| Compound | Method | Ta-N bond length in the transition state (breaking bond) [Å] | ν_imag of the transition state (magnitude, slab frozen) [cm⁻¹] | net atomic Bader charges summed over the adsorbate in the transition state [e] | ΔZPE‡ (forward) [eV] |
|---|---|---|---|---|---|
| Ta(NH2)Br2* dissociation into TaBr2* + NH2* on the nitrogen-terminated (10-11) surface of ε-TaN | rev-vdW-DF2 | 3.44 | 131 | -0.12 | -0.04 |